DFT results

r2SCAN on HSE06 geometries predicts that the Si-O pair (Si_{C}–O_{i}) in 4H-SiC (4H polytype, charge -1, spin 1/2, on the hexagonal site of C, about Cs symmetry, nucleus: Si with 1 O at 1.82 Å and 4 Si at 2.15 to 2.24 Å, part of the defect and with the most spin) (remark: this charge is never the stable one; the isotropic part lacks core polarization) has an isotropic part of the ²⁹Si hyperfine tensor of -80.6 MHz and an anisotropic part b of the silicon-29 hyperfine interaction (where A∥ = a + 2b) of -17.5 MHz.